Q: What does MACE-MPA-0 (machine-learned potential) give for La2MgZn [P4/mmm, #123]?
A: The single-crystal elastic constant C44 is 32.59 GPa, the Poisson's ratio (Hill) is 0.275, the polycrystalline longitudinal sound velocity is 3.558 km/s, the polycrystalline transverse sound velocity is 1.983 km/s and the Debye temperature from elastic constants is 214.4 K.

Task: estimate the hybrid DFT (HSE06) result for Au4La3Sn2 [C2/m, #12] (remark: doubtful: it includes the strain energy of another functional's geometry).
Answer: E_f -0.9 eV/atom